Ir3Cu (space group P4/mmm), neutral Cu-on-Ir antisite (next to 12 Ir), 32-atom cell, Cu-rich by r²SCAN+SOC => formation energy E$_{f}$ 0.85 eV
AuPd$_{2}$Zr$_{2}$ (space group Cmcm) by EAM (force field) => Voigt–Reuss–Hill shear modulus 22.93 GPa, Young's modulus (Voigt–Reuss–Hill average) 65.40 GPa, Poisson's ratio (Hill) 0.426, polycrystalline longitudinal sound velocity 4.177 km/s, transverse acoustic velocity v$_{T}$ in polycrystalline form 1.497 km/s, elastic Debye temperature θ$_{D}$ 189.0 K
Ca$_{2}$CdI$_{6}$ (space group C2/m), two-dimensional structure, 1-layer by rVV10 => energy of cleavage 0.24 J/m²
CoSn2 (space group I4/mcm), Sb substituting for Sn, 6.25% Sb by PBEsol+DMFT => highest long-lived on-site d-electron moment in the paramagnetic (PM) phase 0.168 μ_B, largest equal-time local magnetic moment of any d shell 1.389 μ_B
Pt$_{2}$Ru (space group I4/mmm), neutral Ru vacancy defect, 27 atoms per supercell by PBEsol+DMFT => highest long-lived on-site d-electron moment in the paramagnetic (PM) phase 0.345 μ_B, largest equal-time local magnetic moment of any d shell 1.629 μ_B
CoO$_{6}$PtSr$_{2}$ (space group I4/m) by PBEsol => lowest optical phonon frequency at Γ (imaginary shown as negative) -123.7 cm⁻¹
BCuS$_{2}$ (space group I$\bar{4}$2d), Ti replacing Cu, 1 out of 10 by PBEsol+DMFT => highest long-lived on-site d-electron moment in the paramagnetic (PM) phase 2.474 μ_B, largest equal-time local magnetic moment of any d shell 2.665 μ_B
Cd5Se3Te2 (space group I-4m2) by r2SCAN => V/N 31.3 A^3/atom
Ca2Ir3RhP4 (space group C222), S substituting for P (site 1 of 3), 1 in 12 by r2SCAN => unit cell dimension a 5.858 Å, cell parameter along the b axis 5.852 Å, lattice parameter c 9.444 Å, average bond length at the dopant site (4 nearest neighbors) 2.358 Å, per-atom volume change ΔV/V$_{0}$ 0.305 %
AlAsSSi (space group P3m1), two-dimensional structure, 2 layers thick by r²SCAN+D3(BJ) (remark: doubtful) => electron affinity (EA) 4.62 eV
sodium tetrafluoroaluminate(110) slab (space group Cmcm), 10.6 Å slab by vdW-DF2 => valence band maximum below the vacuum level 8.54 eV
ordered InP$_{0.75}$As$_{0.25}$(11$\bar{2}$0) slab (space group P3m1), 10.5 Å slab by HISS => valence band maximum below the vacuum level 5.85 eV
Al$_{3}$Hf$_{2}$Pt$_{3}$Zr (space group Amm2) by PET-MAD-S 1.6 (machine-learned potential) (remark: doubtful: it relaxed to a cell whose proportions differ from the given one's by over 8%) => transverse acoustic velocity v$_{T}$ in polycrystalline form 2.198 km/s, elastic Debye temperature θ$_{D}$ 282.8 K
InRbSSe (space group P2/m) by HSE06 => average distance from S to its 3 nearest neighbors 2.706 Å, average distance from Se to its 3 nearest neighbors 2.755 Å
In$_{4}$RhSc$_{5}$(110) slab (space group P4/mmm), 8.9 Å slab by r2SCAN => electron work function 3.86 eV
As$_{2}$BaPt$_{2}$ (space group I4/mmm), neutral Ba vacancy defect, 30-atom cell, chemical potentials of the pure elements by r2SCAN => formation energy E$_{f}$ 4.33 eV